crystal & system & functional & remark & aluminum 2p3/2 core-electron binding energy shift (ΔCEBE) from the same level in the substrate [eV] \\
\hline
bare α-Al2O3 (0001) substrate & surface Al atom (bonded to 3 O, and to C of the adsorbate; 0.4 Å above the adsorbate-free surface's top heavy atom) beside intact adsorbed GaEt3, adsorbed at a surface density of 0.73 × 10¹⁴ per cm² & HSE06 ΔSCF on r2SCAN+rVV10 geometries & its lab check passed, but had no case like this; at best metastable, as a reacted form is lower & -0.27 \\